Simulation summary

* low-density amorphous structure of InGaZnO₄ at 5.24 grams per cubic centimetre, Zn atom (bonded to 4 O; 3.60 Å from the defect) at an O vacancy holding two H (charge 0; as two H on metals; the missing O was bonded to 1 In, 1 Ga and 1 Zn; nearest metals Ga at 1.7 Å, Zn at 1.8 Å, In at 2.7 Å, Zn at 2.8 Å and In at 3.5 Å): LAK on r²SCAN geometries (remark: such values missed their lab check; a learned potential made the glass) ⁶⁷Zn NMR quadrupolar coupling parameter C_Q 40.8 MHz
* gas-phase dissociative electron attachment e⁻ + Ta(vinyl)F4 → Ta(vinyl)F3 + F⁻: r²SCAN-D4//ωB97X-D3(BJ) (remark: not checked against measurements) minimum energy thermochemically required for the reaction at 0 K 2.86 eV
* (001) facet of CuCl₂, ligand transfer Cl* + H(Me2amd) → Me2amd* + HCl (Me2amd = N,N'-dimethylacetamidinate), which hands Me2amd to a top Cu atom (originally bonded to 4 Cl), 1.67 nm² surface cell: r²SCAN+rVV10 (remark: a lower magnetic state may exist; a surface atom is also pulled from its site; its electronic state is in doubt; the product has a lower form) product-state length of the new N-Cu bond 1.96 angstrom
* wurtzite GaN doped with Zr (6.25% of cation sites), charge-compensated by cation vacancies (2.08% of cation sites), zero pressure, one Ga₄₄Zr₃N₄₈ SQS, single-domain state: r2SCAN (remark: not checked against measurements) piezoelectric stress coefficient e33 0.86 C/m2, piezoelectric stress coefficient e31 -0.37 C/m2, piezoelectric stress coefficient e15 -0.29 C/m2, effective piezoelectric stress coefficient e31,f of a clamped film -0.61 C/m2
* diamond cubic Si, substitutional Sc atom (Sc_Si), charge 0, spin 1/2, about Cs symmetry, nucleus: Si with 4 Si at 2.35 to 2.36 Å, 7.17 Å from the atom with the most spin, mean of 2 alike: PBEsol on HSE06 geometries (remark: sensitive to the k-mesh) spin-up minus spin-down electron count in the atom's Voronoi cell 0.009 electrons
* Al2O3 (R-3c), corundum-type structure, in hydrostatic tension: RPBE (remark: past the first instability in r2SCAN) σ_hyd (tensile, mean linear strain 10%) 34.7 GPa, σ_hyd (tensile, mean linear strain 10.9%) 35.1 GPa, σ_hyd (tensile, mean linear strain 12%) 34.6 GPa, σ_hyd (tensile, mean linear strain 12.2%) 34.3 GPa
* gaseous SF2Cl, name: chlorodifluorosulfur: ωB97X-D3(BJ) shortest central atom–ligand distance d(S–F) 1.576 angstrom, longest center-to-ligand S–F distance 1.651 angstrom, S–Cl distance 2.140 angstrom, minimum Cl-S-F angle 90 degrees, maximum Cl–S–F valence angle 151 degrees, F–S–F angle 89 degrees
* elementary step CH₃CCH* + * → CH₃CC* + H* on Ni(111): rev-vdW-DF2 r(C···H) of the scissile bond in the transition structure 1.75 angstrom, absolute value of the transition-state imaginary frequency, frozen slab 785 1/cm, net Bader charge on the adsorbate in the activated complex -0.56 e, zero-point energy correction to the forward activation energy -0.14 eV
* O-precovered Ru(0001) (0.25 ML, hcp sites, 2×2), surface Ru atom (bonded to O and 9 Ru, and to C of the adsorbate; 1.0 Å below the adsorbate-free surface's top heavy atom) beside the adsorbed product of the step Ru(EtCp)2 → Ru(EtCp)* + EtCp*, adsorbate coverage of 0.99 per nm²: r²SCAN+rVV10 (remark: the product may have lower forms) Ru-O bond distance 2.13 angstrom, shortest Ru–Ru bond length 2.68 angstrom, max. Ru-Ru bond distance 2.82 angstrom, Ru–C bond length to the adsorbate 2.15 angstrom
* GeSi3 (P-4m2), interstitial N, an ordered alloy: HSE06 (remark: a lower state may be missing; this method missed its lab check) highest stable charge q 1 e, lowest stable net charge -1 e
* C15 YPt₂, r2SCAN-optimized geometry: PBEsol + Boltzmann transport with a constant mean free path (remark: the same calculation in r2SCAN missed its lab check) normal Hall coefficient at 295 K (low field, negative for n-type conduction) 2.62 ×10⁻¹⁰ m³/C
* O-site vacancy in 1:1 In:Ga amorphous oxide (cation atomic ratio), simulation cell of 180 atoms, sample ID 2: HSE06 (relaxed in HSE06) (remark: a learned potential made the glass; not checked against measurements; corrected for the glass's own relaxation) percolation threshold energy for long-range hopping above the most stable site, charge state +2 1.18 eV
* RuAl (Pm-3m, #221), hydrogen atoms inserted at random interstitial positions, 11.8 defects per 100 lattice sites: LDA on PBEsol geometries density of states at the Fermi level 0.66 states/(eV atom)
* aqueous species AsO₃(HO₂)²⁻, tetrahedral, singlet, ligand bound by 1 O, protonated at O; ligand, in any protonation state: peroxide: B3LYP-D4/C-PCM with 12 explicit outer waters mean coordination bond length ⟨As–O_lig⟩ 1.837 angstrom, d_avg(As=O) 1.683 angstrom, number of H-bonds donated to outer-shell waters 1, number of H-bonds accepted by the solute from the outer waters 9
* tetragonal (P42/nmc) ZrO2 with La on 6.25% of the cation sites and Ta on 6.25% of the cation sites, stress-free, one quasi-random Zr28La2Ta2O64 cell: r²SCAN+rVV10 (remark: not checked against measurements) bulk modulus (Voigt–Reuss–Hill average) 180 GPa, GH 60 GPa
* *Ti(NH₂)I → *Ti(NH)I + *H on the N/Ti-terminated TiN(100) facet: harmonic transition-state theory on rev-vdW-DF2 (remark: this method missed its lab check on barriers; the barrier may be too low, as DFT didn't follow the whole path) lg(k_fwd/s⁻¹) at 200 °C 5.9, lg(k_fwd/s⁻¹) at 300 °C 7.1, lg(k_fwd/s⁻¹) at 400 °C 8.0, common logarithm of the rate constant of the back reaction in s⁻¹ per site, at 300 °C and unit coverages 11.2
* gaseous GaH(OMe)2, name: hydridodimethoxogallium: ωB97M-V//ωB97X-D3(BJ) energy of the optimised, rearranged cation relative to the vertically ionised molecule -1.16 eV
* gaseous LiCp, name: (cyclopentadienyl)lithium: ωB97X-D3(BJ) Hirshfeld charge on Li 0.48 e, Hirshfeld fragment charge of Cp -0.47 e
* OH_S in free-standing monolayer 1T-PtS₂: HSE06 highest accessible stable charge state q 1 e, lower end of the range of stable charges -1 e
* third transition state in the aqueous cleavage of the Si-Si bond of SiH(OSiH3)2-SiH3 (a cluster model of silicon's native oxide) by F⁻, 3 further explicit waters, etchant at 1 mol/L, associative path; at this point: Si-O forms: ωB97M-V/SMD//B3LYP-D4 partial charge on the central Si from IAO population analysis 1.69 e, IAO-derived partial atomic charge on the Si being displaced -0.29 e, Wiberg bond index of the forming Si–O bond 0.24
* Si dangling bond (Ge, O, Si back bonds) near the interface in HfO₂/SiO₂/Si₀.₇₅Ge₀.₂₅(001) strained to match Si, 0.6 Å into the Si0.75Ge0.25 from interface 1, the upper (001) face of Si0.75Ge0.25 against SiO2, total charge 0, reaction: Si-H + HF → Si-F + H2: HSE06 (remark: one path at one site in one model; not checked against measurements) E(initial) w.r.t. isolated passivated site (q = 0) + gas-phase HF 0.67 eV, EFS relative to isolated neutral passivated site + HF(g) -0.88 eV, reaction energy ΔEr with non-interacting reactants and non-interacting products -1.03 eV
* Ta₃N₅ (Cmcm, #63), Al dopant on a Ta site (Al_Ta), 8f site, 6-fold N coordination, ⟨d⟩ = 2.09 Å: r2SCAN Bader charge on Al for defect charge state q = +2 2.54 e, Bader charge on Al for defect charge state q = -2 2.54 e
* 5-layer stack of WS2 in AbA CaC AbA BaB AcA stacking, stacking order: bottom → top, anions: uppercase: LDA (remark: not checked against measurements; the LDA lacks long-range dispersion) per-interface interlayer cohesive energy 12.23 meV Å⁻²
* non-crystalline SiCN hydrogenated to 39 at.% H (cell formula Si₃₆N₂₂C₂₈H₅₄), reaction Si-N + H2 → Si-H + H-N of one molecule with one Si-N bond, for one typical Si–N bond of length 1.77 Å, Si bound to 1 N and 3 C, departing N bound to 3 Si, Si–N–Si angles of 113° and 119° to this bond: transition-state theory on r²SCAN+rVV10 (remark: not checked against measurements; the glass is a bond-switching model; the highest of 2 saddles; no tunnelling or back reaction) log10 of the pre-exponential factor in s⁻¹ at 900 °C, including the zero-point contribution 8.9